## Si-I, chlorine at a substitutional site, charge +2, spin 1/2, about C2v symmetry, nucleus: Cl with 2 Si at 2.39 to 2.47 Å, part of the defect, 2.97 Å from the atom with the most spin
PBEsol on HSE06 geometries results
remark: another electronic state than HSE06's
quadrupolar coupling constant C_Q of chlorine-35: -23.3 MHz
Voronoi spin population of the atom: 0.016 electrons

## Cu in Fm-3m, No. 225, in tension along [100], other stresses relaxed
DFT-r2SCAN results
remark: not checked against measurements; approximate; only a few wavevectors were tested
true stress at the onset of the first instability (elastic): 9.78 GPa
critical engineering tensile strain ε_c for the first lattice instability: 9.3 %

## SiO2 (amorphous, surface OH: 4.1 nm⁻²), band of the torsion of OH bonded to Si (mixed with the rock of CH3 bonded to N; the higher in wavenumber of 2 such; one mode per cell) at the reacting site after the step O-H* + SiMe3(NMe2) → O-SiMe2(NMe2)* + CH4, 1.5 nm² cell
rev-vdW-DF2 results
remark: not checked against measurements; one small patch, and a learned potential made the glass; the product may have lower forms
IR band intensity per simulation cell (electric field along the surface normal): 1.4 km/mol

## vacuum-separated HfO2 (101) slab containing 5 cation planes and constructed from the tetragonal structure (space group P42/nmc), indexed on a 3.6 × 3.6 × 5.2 Å cell, with 3 H2O taken up on each face per 45 Å² cell
r2SCAN+rVV10 results
remark: not checked against measurements; it may have no barrier to the lower form; only metastable
interlayer spacing between cation layers 1 and 2 (numbered from the surface, averaged over both faces): 3.025 Å
interlayer spacing between cation layers 2 and 3 (numbered from the surface, averaged over both faces): 2.968 Å

## amorphous mixed oxide of indium, gallium and zinc in the atomic proportions 1:3:2, O atom (bonded to 1 In and 2 Ga; 3.95 Å from the defect) at an O vacancy (charge +2; the missing O was bonded to 2 In and 1 Ga; nearest metals Ga at 2.0 Å, Ga at 2.4 Å, In at 2.4 Å, In at 3.0 Å and Ga at 3.0 Å)
LAK on r2SCAN geometries results
remark: such values missed their lab check; a learned potential made the glass; includes a lasting rearrangement of the glass
nuclear quadrupole coupling constant C_Q of ¹⁷O: 4.37 MHz

## gaseous TaH3, name: tantalum trihydride
binary-encounter-Bethe (BEB) theory on Hartree-Fock orbitals with an ωB97M-V threshold results
remark: not checked against measurements; Hartree-Fock's electronic state may differ from DFT's
total EI cross section (8 eV): 0.0120 Å²
total EI cross section (10 eV): 0.453 Å²
total EI cross section (12 eV): 0.957 Å²
total EI cross section (15 eV): 2.32 Å²
total EI cross section (20 eV): 4.24 Å²
total EI cross section (30 eV): 6.24 Å²

## surface step CH3NCH2* + O* → CH3NCH* + OH* on the (110) face of tungsten
optB88-vdW//rev-vdW-DF2 results
remark: the same calculation in rev-vdW-DF2 missed its lab check
energy barrier measured from the isolated adsorbed reactants: 1.61 eV

## low-density amorphous structure of InGaZnO4 at 4.75 grams per cubic centimetre, O atom (bonded to 1 In and 2 Zn; to 2 In and 2 Zn without the defect; 3.48 Å from the defect) at an O vacancy (charge 0; the missing O was bonded to 2 In and 1 Zn; nearest metals In at 1.8 Å, Zn at 2.2 Å, In at 2.5 Å, Ga at 3.3 Å and In at 3.6 Å)
LAK on r2SCAN geometries results
remark: such values missed their lab check; a learned potential made the glass; includes a lasting rearrangement of the glass
nuclear quadrupole coupling constant C_Q of ¹⁷O: 4.72 MHz